DFT results

[vdW-DF-cx] SrCo3AlGa (space group P63/mmc) (remark: doubtful: it includes the strain energy of another functional's geometry): ΔH_mix relative to SrCo3Ga2 (P6/mmm) and SrCo3Al2 (P6/mmm) = 2.539 meV per atom
[HSE] ZnCd5S4Te2 (space group P1, No. 1): computed bandgap energy = 1.42 eV